Calculated properties

initially bare Ir(100), after adsorbing 20.4 Cl per nm², reaction Cl(g) → Cl(surface), 1.18 nm² cell by r2SCAN+rVV10 (remark: this method missed its lab check; a rebuilt layer, which a real surface needn't reach; r2SCAN+rVV10's magnetism here may be an artefact) -> mean energy of reaction for building up this coverage from zero -2.53 eV
S-adsorbed Si(100) (θ = 6.8 S/nm², clean starting surface: p(2×2), buckled dimers), reaction 1/2 S2(g) → S(surface), 1.18 nm² cell by RPBE//r2SCAN+rVV10 (remark: r2SCAN+rVV10 missed its lab check on metals; a rebuilt layer, which a real surface needn't reach) -> mean energy of reaction for building up this coverage from zero -2.00 eV, incremental reaction energy, averaged from 3.4 per nm² up to this coverage -2.03 eV